First-principles data

r2SCAN+rVV10 run on TaCl5 adsorbed on single-layer WS2 without a substrate, adsorbed without dissociation, 0.72/nm² finished: shortest nonbonded distance from adsorbate Cl to surface S = 3.55 Å, largest change in Ta-Cl bond length on adsorption = -0.004 Å